Calculated properties

With DFT (r2SCAN), we obtain for a neutral O vacancy (2-fold site) in K2UO4 [I4/mmm] (35-atom cell) a calculated widest gap near the Fermi level of 2.117 eV and a calculated gap between filled and empty levels of 0.094 eV.